Calculated properties

Task: estimate the PBEsol result for B at the Σ11 (113)[1-10] symmetric tilt grain boundary in bcc W (1.0 solute atoms per nm²) (remark: the same calculation in r2SCAN missed its lab check).
Answer: strongest-binding-site segregation energy, relative to the most stable site in bulk W (negative if bound) -4.43 eV

Q: What does harmonic transition-state theory on RPBE//rev-vdW-DF2 give for NiCl₂(ads) → NiCl(ads) + Cl(ads) on Ni-terminated δ-Ni₂Si(100) (axes b < a < c), H-precovered at 11.5 nm⁻² (surface cell area 1.05 nm²)?
A: The log10(kf/s⁻¹) at 200 °C is 9.6, the log10(kf/s⁻¹) at 300 °C is 10.2, the log10(kf/s⁻¹) at 400 °C is 10.6 and the log10(reaction probability per collision from the gas) at 300 °C, site blocking by the layer ignored is 0.0.

Q: What does harmonic transition-state theory on r2SCAN+rVV10//rev-vdW-DF2 give for the loss of one H atom from adsorbed CH₃CH₂CH₂CH₃ to the Co/Si-terminated CoSi₂(110) surface, leaving CH₃CH₂CH₂CH₂* and H* (remark: the same calculation in rev-vdW-DF2 missed its lab check on barriers)?
A: The log10(kf/s⁻¹) at 200 °C is 2.1, the log10(kf/s⁻¹) at 300 °C is 3.8, the log10(kf/s⁻¹) at 400 °C is 5.0, the log10 of the site-normalized backward rate constant in s⁻¹ at unit coverages, 300 °C is 3.4 and the reactive sticking coefficient at 300 °C (log10) is -7.7.

Task: estimate the RPBE on rescaled r2SCAN geometries result for an extra Ar atom in amorphous Ti37Al27C36 (mean over cells, without zero-point energy) (remark: not checked against measurements; a site's energy may be too low, if the glass itself settled; a saddle's energy may be too low, if the glass itself settled; a most stable site has a host atom moved to another place, and a lower one may have been missed; an unconverged hop may be higher; leaves out a cell with no converged saddle; for H in metallic glasses such barriers are mostly above the measured ones; a learned potential made the glass).
Answer: energy barrier to diffusion E_diff 2.74 eV

Task: estimate the ωB97M-V//r2SCAN+rVV10 with a CCSD(T) cluster correction result for the ligand transfer F* + CH3OH → OCH3* + HF, which hands OCH3 to a top Si atom (originally bonded to 3 O and 1 F) on α-cristobalite SiO2(101) with 4.9 F per nm² (1.63 nm² cell) (remark: r2SCAN+rVV10 missed its lab check on barriers).
Answer: activation barrier relative to the adsorbed state 1.35 eV, apparent activation barrier relative to the separated reactants 0.92 eV, barrier for the reverse step, starting from the adsorbed products 0.97 eV and overall energy barrier, desorption included (largest energy rise from any state to any later state) 1.35 eV

Q: What does r2SCAN+rVV10 give for a single Sn adatom on F-terminated Si(111) (one F per surface Si atom) (remark: a lower site may have been missed; an idealized termination)?
A: The shortest interatomic distance to F at the top of the lowest hopping barrier is 2.47 angstrom, the hTS of the easiest hop (zero at the clean surface's outermost atom) is 0.79 angstrom and the Hirshfeld spin moment (absolute value) of the diffusing adatom at the top of the lowest hopping barrier is 0.07 Bohr magnetons.

Q: What does ωB97M-V/C-PCM//B3LYP-D4 give for water attack on cluster-modeled SnO₂ (Sn(OH)F₂-OSn(OH)₃) with Sn-O bond rupture in aqueous solution (hydrolysis in pure H₂O, 3 explicit waters in addition to the reactants) (remark: this method missed its lab check; includes the metal's uptake of water; the metal may hold too few waters; forms with a further bridge, which can be much lower, were left out)?
A: The Gibbs energy change ΔG for forming the prereaction complex from the separated reactants at 25 °C is -155.8 kJ mol⁻¹, the ΔG‡ (Sn–O cleavage, 25 °C, vs. separated reactants) is -102.1 kJ mol⁻¹ and the G_rel of the product complex (25 °C, reference: infinitely separated reactants) is -120.3 kJ mol⁻¹.

Task: estimate the r2SCAN+rVV10 on r2SCAN geometries result for the recoil ejection of SiO3 from the surface of initially bare β-Si3N4(10-10), then modified (2 N replaced by 3 O: 3.0 per nm²) (kick along the outward normal to the group SiO3 as a whole with ligands that it shared with its neighbours, which has 1 Si-N and 3 O-Si bonds to the surface and whose Si lies 1.04 Å below the highest atom, 1.32 nm² cell at 0 K) (remark: not checked against measurements).
Answer: rigid separation energy of neutral SiO₃ from the surface (no atoms relaxed) 18.49 eV